First-principles data

r²SCAN predicts that MnSbS$_2$Cl (C2/m) has a calculated energy gap of 1.56 eV.
r²SCAN predicts that Zr2Fe3Co (R-3m) has a calculated energy gap of 0.00 eV.